AlIn₃As₂Sb₂ in R3m, no. 160 / HSE06 / formation enthalpy -0.27 eV/atom
RhLaP in I4₁md, no. 109 / MS-PBEl (remark: doubtful: it includes the strain energy of another functional's geometry) / formation enthalpy -1.25 eV/atom
In₃As₂Sb in Cmc2₁, no. 36 / MACE-MPA-0 (machine-learned potential) / formation enthalpy -0.20 eV/atom
Sc3Ru2PdIn3 in P-62m / optB88-vdW (remark: doubtful: it includes the strain energy of another functional's geometry) / formation enthalpy -0.48 eV/atom
SnHf₄S₁₀ in C2/m, no. 12 / PET-OMAD-S+D3(BJ) (machine-learned potential) / formation enthalpy -1.47 eV/atom
AlGeTe₃ in P3̄1m, no. 162 / r²SCAN+D3(BJ) / formation enthalpy -0.29 eV/atom
ZnLiRbO₂ in C2/m, no. 12 / HSE06 / formation enthalpy -1.54 eV/atom
TlO₃Cl in R3m, no. 160 / LDA / formation enthalpy -0.57 eV/atom [measured: TlO3Cl (phase not stated): formation enthalpy = -134 kJ/mol (298 K)]
ReKCl₆ in Fm3̄m, no. 225 / r2SCAN / formation enthalpy -1.08 eV/atom
Ni₄Ti₃ZrGe₄ in P4̄3m, no. 215 / HSE06 / formation enthalpy -0.79 eV/atom
HgCd₂SeTe₂ in Cmc2₁, no. 36 / PET-OMat-S (machine-learned potential) / formation enthalpy -0.39 eV/atom
Al₄PtNiCo₆Ir₄ in Fmmm, no. 69 / PBEsol / formation enthalpy -0.30 eV/atom
HfZrVS6 in Cm / PET-OMat-S (machine-learned potential) (remark: doubtful: it includes the strain energy of another functional's geometry) / formation enthalpy -1.27 eV/atom
Ga₄Pd₄Y₃ in Immm, no. 71 / PET-MAD-S 1.6 (machine-learned potential) / formation enthalpy -0.90 eV/atom
Mo₄TiZr₃Ge₄ in Pm, no. 6 / LDA (remark: doubtful: it includes the strain energy of another functional's geometry) / formation enthalpy -0.60 eV/atom
Co10CuNi in Cm / r2SCAN / formation enthalpy 0.03 eV/atom
RhLaGeO in P4/nmm, no. 129 / HSE06 (remark: doubtful: it includes the strain energy of another functional's geometry) / formation enthalpy -2.10 eV/atom
Ga5AlN2As4 in Cm / PBEsol / formation enthalpy -0.23 eV/atom
Pd₂La₂Te in P4/mbm, no. 127 / r2SCAN (remark: doubtful: it includes the strain energy of another functional's geometry) / formation enthalpy -1.14 eV/atom
aluminum selenide (Al₂Se₃) in P3m1, no. 156, 2D sheet, 1 layer / PET-MAD-S 1.6+D3(BJ) (machine-learned potential) / formation enthalpy -0.93 eV/atom
Pt₅Fe₄ in I4/mmm, no. 139 / r²SCAN+rVV10 (remark: doubtful: it includes the strain energy of another functional's geometry) / formation enthalpy -0.24 eV/atom
Cu₂Y₂Mg in P4/mbm, no. 127 / SCAN+rVV10 (remark: doubtful: it includes the strain energy of another functional's geometry) / formation enthalpy -0.30 eV/atom
NaLi₂Ba₃SbBi₂ in Amm2, no. 38 / PBEsol / formation enthalpy -0.84 eV/atom
Ru₂BaO₈ in C2/m, no. 12 / PBEsol / formation enthalpy -1.20 eV/atom